DFT results

Compound & Symmetry & System & Theory & Remark & Result \\
\hline
cubic Cu & Fm$\bar{3}$m & C-Cl pair (interstitial C and Cl on Cu's site), 108-site supercell, 2.74 Å apart, sharing no host neighbours, C beside 5 Cu & DFT-r2SCAN & - & distance of the chlorine atom from its nominal lattice position 0.72 Å \\
AlHCl on Al-terminated θ-CuAl$_{2}$(001) & - & - & rev-vdW-DF2 & this method missed its lab check & ΔE$_{f}$ vs. Al(s) and HCl(g) -1.70 eV \\
hexagonal Si$_{2}$Ta & P6$_{2}$22 & Pt on Ta's site at the stacking fault on (0001), with a shift of 1/6[2-1-10] & DFT-r2SCAN & not checked against measurements & ΔE$_{seg}$ (site adjacent to the fault plane, nearest position, negative = segregation favored) 0.187 eV; minimum segregation energy among sites near the fault, negative if attractive -0.490 eV; Δγ per 1% of sites (dilute random solution estimate) -4.1 mJ/m² \\
Mg,O-codoped wurtzite Al$_{0.67}$Sc$_{0.33}$N with 4.17% of the cation sites occupied by Mg and 4.17% of the anion sites by O & - & stress-free, one quasi-random Al30Sc16Mg2N46O2 cell & r2SCAN+rVV10 & - & cell volume per cation 23.09 Å^3; c/a 1.512; mean u parameter 0.3995 \\
cubic AlNi & Pm$\bar{3}$m & - & PBEsol on rescaled r2SCAN geometries & not checked against measurements & area-normalised bulk conductance in the ballistic limit ([111] direction, 300 K) 1.08 ×10¹⁵ S/m² \\
vanadium–mercury neutral-atom pair in isolation & - & lowest electronic state found, relative to the separate atoms & scalar-relativistic PBE0 & not checked against measurements & E$_{int}$ at R = 0.3 Å 10231.4 eV; E$_{int}$ at R = 0.35 Å 6830.7 eV; E$_{int}$ at R = 0.4 Å 4665.1 eV; E$_{int}$ at R = 0.45 Å 3284.6 eV; E$_{int}$ at R = 0.5 Å 2381.8 eV; E$_{int}$ at R = 0.6 Å 1320.5 eV \\
t-O$_{2}$Zr & - & point defect $\mathrm{Sr_{Zr}}$ & DFT-HSE06 & a further charge may be stable & highest stable charge state 0.00 e; q$_{min}$ (lowest stable charge state) -2 e \\
*MoOF$_{2}$ → *MoF$_{2}$ + *O over Mo(110) & - & - & r2SCAN+rVV10//rev-vdW-DF2 & the same calculation in rev-vdW-DF2 missed its lab check; the saddle has no imaginary mode on a rigid slab; the barrier may be too low, as DFT didn't follow the whole path & transition-state energy relative to the adsorbed reactant 0.24 eV \\